hexagonal lanthanum oxysulfide (P$\bar{3}$m1), P = 6 GPa by HSE06@PBE => calculated bandgap 4.50 eV
LiNbO2 (P63/mmc) by PET-OMAD-S (machine-learned potential) (remark: without LO-TO splitting) => highest phonon wavenumber at q = 0 (without LO–TO splitting) 674 cm⁻¹
hexagonal rhenium diboride, [0001] axis strained uniaxially by +0.5% by PBEsol => density of electronic states g(E) within roughly 0.2 eV on either side of the Fermi level 0.215 states/eV per atom, Drude ħω_p (rms average over x, y and z) 6.132 eV, Drude plasma frequency for light polarized in the basal plane 4.561 eV, bare c-axis plasma frequency ω$_p$,c 8.437 eV, direction-averaged ρλ 10.78 10⁻¹⁶ Ω m², basal-plane ρλ 17.12 10⁻¹⁶ Ω m²
TiRuAgGa (I$\bar{4}$m2) by PET-MAD-S 1.6 (machine-learned potential) => lowest zone-centre optic mode frequency (negative when imaginary) 131.3 cm⁻¹
BaCu$_2$S$_2$ (I4/mmm), (001)-plane biaxial strain: +3% by HSEsol => calculated minimum direct band gap 0.963 eV; vs observed: unstrained BaCu2S2 (α, Pnma): band gap = 2.3 eV
AlBP$_2$ (R3m) by PET-MAD-S 1.6 (machine-learned potential) => V/N 15.9 A^3/atom
Hf2ZrCN2 (P3m1) by PBEsol => B$_0$ 263 GPa
ScAuGa (P6$_3$mc) by revPBE => density of electronic states g(E) within roughly 0.2 eV on either side of the Fermi level 0.596 states/eV per atom